Calculated properties

TaNb15 (Cmmm), neutral O at an interstitial site, cell size N_atoms = 32 / TM / near-Fermi-level density of states (DOS, window half-width ≈ 0.4 eV) 1.209 states/eV per atom
Mg5LaAg4 (P4/mmm) / HSE06 hybrid DFT / near-Fermi-level density of states (DOS, window half-width ≈ 0.2 eV) 0.422 states/eV per atom
Ta2Nb2Mn (I4/mmm), (001) face, 8.1-Å-thick slab / vdW-DF-cx / work function Φ 3.53 eV
Mg2Zn3Se2Te3 (R3m), (11-20) face, 4.3-Å-thick slab / DFT (PBEsol) / ionization potential 5.48 eV
Fe13Si2 (C2/m), (001) face, 14.0-Å-thick slab / HSE06 hybrid DFT (remark: doubtful: it includes the strain energy of another functional's geometry) / surface energy 1.93 J/m^2
LaHfP2 (R-3m), neutral B interstitial, 28-atom cell / r2SCAN meta-GGA / near-Fermi-level density of states (DOS, window half-width ≈ 0.4 eV) 0.346 states/eV per atom
Cd2STe (Pmc21), (010) face, 15.0-Å-thick slab / HSE06 hybrid DFT / calculated energy band gap 1.51 eV
CaSbO4 (P-1), (100) face, 15.4-Å-thick slab / DFT (PBEsol) / calculated smallest direct gap 2.246 eV
Ca3SeC3 (P-6m2), (11-20) surface, 10.1 Å film / HSE06 hybrid DFT / ionization potential 3.59 eV
TaNb2Si2 (P4/mbm), (100) face, 6.7-Å-thick slab / HSE06 hybrid DFT / calculated energy band gap 0.00 eV
MnAl5 (P6322), (10-10) surface, 4.1 Å film / r2SCAN meta-GGA / magnetization M 0.49 μB per atom
Ir4SnP11 (P1), pair in the far arrangement / r2SCAN meta-GGA (remark: doubtful) / energy of the pair relative to the two isolated defects -0.129 eV
NiAl5 (P-3m1) / MS0 / near-Fermi-level density of states (DOS, window half-width ≈ 0.2 eV) 0.380 states/eV per atom
Sc6O5 (C2/m), neutral Sc-site vacancy (site 1 of 2), cell size N_atoms = 33 / DFT (PBEsol) / near-Fermi-level density of states (DOS, window half-width ≈ 0.4 eV) 0.431 states/eV per atom
MgYPt2Si2 (P-3m1), (11-20) surface, 8.4 Å film / r²SCAN+SOC / work function Φ 4.30 eV
Sn3Ge3Si (P1), neutral Ge-site vacancy (site 1 of 6), 42-atom supercell, referenced to the pure elements / PET-MAD-S 1.6 (machine-learned potential) / defect formation energy 2.23 eV
AgAlSnSe4 (I-4), Cl substituting for Se, 1-in-20 replacement / HSE06 hybrid DFT / calculated width of the largest electronic gap close to EF 0.885 eV / calculated energy of the lowest unoccupied state relative to the highest occupied state 0.885 eV / net μ_spin per cell 1 Bohr magnetons / largest local magnetic moment (spin contribution) 0.215 Bohr magnetons [expt.: undoped AgAlSnSe4 (tetragonal): band gap = 1.85 eV]
wolframite-type MgMoO4 (P2/c), Ag substituting for Mo, doped with 12.5% silver / r2SCAN meta-GGA / cell parameter a 4.676 Å / lattice parameter b 5.683 Å / lattice constant c 4.933 Å / average distance from the impurity site to the 4 nearest atoms 1.980 Å / relative change in volume per atom 0.400 %
Ti5Se4 (I4/m) / optB88-vdW / near-Fermi-level density of states (DOS, window half-width ≈ 0.4 eV) 0.795 states/eV per atom
Mg4PdAu2, (0001) slab, thickness: approx. 15 Å, indexing: ordered cell, substitution: Al for outermost Mg / DFT-LDA / near-Fermi-level density of states (DOS, window half-width ≈ 0.2 eV) 0.306 states/eV per atom
Pd3Ni3Ge2Si (P-62m), (10-10) face, 16.1-Å-thick slab / r²SCAN+rVV10 (remark: doubtful: it includes the strain energy of another functional's geometry) / surface energy 1.88 J/m^2
V2Sn (I4/mmm) / mBEEF / near-Fermi-level density of states (DOS, window half-width ≈ 0.2 eV) 0.653 states/eV per atom / average electron speed at the Fermi level 3.191 10⁵ m/s
Pd5Se (C2/m) / SevenNet-0 (machine-learned potential) / mean atomic volume 15.9 Å³ per atom
Ca2AuBi (Fm-3m), (110) surface, 10.6 Å film / r2SCAN meta-GGA / ionization potential 3.35 eV